Computed values

At the r2SCAN on r2SCAN+rVV10 geometries level, a surface Hf atom (bonded to 6 O, and to Cl of the adsorbate; 1.9 Å below the adsorbate-free surface's top heavy atom; one of 2 alike) beside the adsorbed product of the step O-H* + Si2Cl6 → O-Si(SiCl3)Cl2* + HCl (SiCl3 = trichlorosilyl) on hydroxylated monoclinic HfO2(-111), with 2.3 terminal OH and 2.3 bridging OH per nm² (coverage 0.76 per nm²) (remark: the product may have lower forms; less sure, as electrons probably drifted into a level that the hole pulls down) shows a Bader charge of Hf with the core hole (hole charge included) of 2.76 e.